Simulation summary

## substitutional Ni on Si sites at the (011) twin boundary of MnP-type NiSi, Si site at 0.9 Å from the GB plane, 1 antisite/0.66 nm²
DFT-r2SCAN results
remark: not checked against measurements
segregation energy relative to a substitutional site in bulk NiSi (negative = favorable segregation): 0.11 eV

## Ni substituting for Si at the coincidence interface of Pnma NiSi(010) with two sheets of graphene, substituting on the most compressed Si site, one antisite atom per 1.13 nm², matched at 4:21 surface cells, rotated by 12.6°, graphene strained by 2.4% and 1%
r2SCAN+rVV10 results
remark: not checked against measurements; an idealized interface, with no sites tried inside the graphene
segregation energy relative to a substitutional site in bulk NiSi (negative = favorable segregation): 0.15 eV

## Ni substituting for Si at the coincidence interface of Pnma NiSi(010) with Ta-terminated WC-type TaN(0001), substituting on the most open Si site, one antisite atom per 1.42 nm², matched at 5:19 surface cells, rotated by 7.4°, TaN strained by 3.5% and -3%
DFT-r2SCAN results
remark: not checked against measurements; an idealized interface, with no sites tried inside the TaN
segregation energy relative to a substitutional site in bulk NiSi (negative = favorable segregation): -1.62 eV